Calculated properties

| compound | space group | functional | net spin moment [μB per atom] |
|---|---|---|---|
| Al2 Si2 Y3 | Immm, no. 71 | r2SCAN meta-GGA | 0.0 |